Computed values

Compound & Symmetry & Case & Functional & Remark & Result \\
\hline
zinc-blende AlP & F-43m & interstitial C & DD-RSH-CAM & a lower state may be missing; this method missed its lab check & highest stable charge 2 e \\
threefold-coordinated Ga with a dangling bond, bonded to two Sb and one O, near the interface of Al2O3 on the Ga-terminated GaSb(001) surface & - & 0.2 Å into the GaSb from interface 1, the upper cation-terminated (001) face of GaSb against Al2O3, total charge 0, reaction: Ga• + H2 → Ga-H + H & r²SCAN + harmonic transition-state theory & one path at one site in one model; the released atom ends up bonded, not free; the products have a lower arrangement; only H's modes are counted; no tunnelling; not checked against measurements & kinetic isotope effect on the reverse rate, hydrogen over deuterium (at 125 °C) 2.4; kinetic isotope effect on the reverse rate, hydrogen over deuterium (at 400 °C) 1.8 \\
gaseous RuF3 & - & 10 Pa in 100 Pa of N2 & unimolecular rate theory on PBE0-D3(BJ) & the same calculation in ωB97M-V missed its lab check on main-group rates; spin-orbit coupling is treated only roughly & log10 of an upper bound on the total one-step unimolecular decomposition rate in s⁻¹ (100 °C) -29.7; log10 of an upper bound on the total one-step unimolecular decomposition rate in s⁻¹ (200 °C) -20.9; log10 of an upper bound on the total one-step unimolecular decomposition rate in s⁻¹ (300 °C) -15.2; log10 of an upper bound on the total one-step unimolecular decomposition rate in s⁻¹ (400 °C) -11.3 \\
elementary step MoO(NH)Cl4* → MoO(NH)Cl3* + Cl* on β-Mo2N(001) (Mo/N termination) & - & - & RPBE//rev-vdW-DF2 & - & activation barrier from the adsorbed reactant 0.09 eV \\
a-Ga-Zn-O (cation ratio Ga:Zn = 1:5) & - & H atom (neighbours Zn at 1.82 Å (which has 4 O), Zn at 1.84 Å (4 O); nearest O at 2.49 and 2.49 Å) with the most spin in its sphere at interstitial H (charge 0; as H on metal; nearest metals Zn at 1.8 Å, Zn at 1.8 Å, Zn at 2.7 Å, Zn at 2.9 Å and Zn at 2.9 Å) & LAK on r²SCAN geometries & a learned potential made the glass; this form is never the stable one in HSE06 & net s spin on the atom (in its PAW sphere) 0.170 electrons \\
TiO2 (structure type: anatase) & - & (001) film at +3% biaxial strain, space group P41212 & DFT (PBEsol) & not checked against measurements & strain energy relative to the stress-free cell 53.4 meV per formula unit; mean in-plane stress (positive if tensile) 7.8 GPa \\
F⁻-assisted hydrolysis of the Si–O bond in SiF3-OSiH3 (SiO2 cluster model) in aqueous solution & - & 3 further explicit waters, etchant at 1 mol/L, associative path & r²SCAN-D4/SMD//B3LYP-D4 & this method missed its lab check; in ωB97M-V/SMD it lies below a neighboring minimum, so is no barrier from that side & Gibbs energy of the third transition state relative to the separated reactants (2 H transfers, 25 °C) -14.6 kJ/mol; Gibbs energy of the fifth transition state relative to the separated reactants (3 H transfers, 25 °C) 9.2 kJ/mol \\
amorphous In-Ga-Zn-O (In:Ga:Zn = 2:1:1) & - & O atom (bonded to 1 In, 1 Ga and 1 Zn at 1.86 to 2.29 Å), defect-free, quenched sample 7 & HSE06 on r²SCAN geometries & such values missed their lab check; a learned potential made the glass & quadrupole coupling C_Q of ¹⁷O 5.06 MHz \\
initially clean bixbyite Y2O3(111) after adsorption of 1.5 HF/nm² & - & 1.94 nm² cell & RPBE//r²SCAN+rVV10 & - & shift of the vacuum level from the unmodified surface (against the potential deep in the slab) -0.30 eV \\
the gas-phase dissociation SeCl(OMe) → SeCl + OCH3 & - & - & ωB97M-V//ωB97X-D3(BJ) & not checked against measurements & bond dissociation energy at 0 K 2.25 eV \\
Si3N4/Al0.25Ga0.75N (polar faces) & - & N atom (bonded to 1 N at 1.61 Å and 2 Si at 1.69 to 1.78 Å; 0.0 Å from the defect's centre; 3.5 Å into the amorphous Si3N4 from the interface at the metal face (0001) of Al0.25Ga0.75N) at an N dangling bond (backed by two Si) (charge +1; 3.5 Å into the amorphous Si3N4 from the interface at the metal face (0001) of Al0.25Ga0.75N) in a stack & PBEsol ΔSCF on HSE06 geometries & atoms' shifts narrowly missed their lab check; one small model of the interface & core-level N 1s binding-energy shift (relative to the same atom without the defect) 1.13 eV; initial-state part of the N 1s shift (relative to the same atom without the defect) 1.98 eV; final-state (screening) part of the N 1s shift (relative to the same atom without the defect) -0.85 eV \\
In-As bond breaking by HF(aq) in InAs modeled as an InCl2(H2O)-AsH2 cluster & - & 3 further explicit waters, etchant at 1 mol/L, a path on which the metal first binds the new group & ωB97M-V/C-PCM//B3LYP-D4 & this method missed its lab check; the change with temperature is unreliable; the metal has fewer neighbors than in many solids, so may react far more easily than its film; the metal may hold too few waters; ωB97M-V's barriers on metals are below measured ones & log10 of the Eyring rate per bond in s⁻¹ (80 °C, 1 mol/L of etchant) -1.3 \\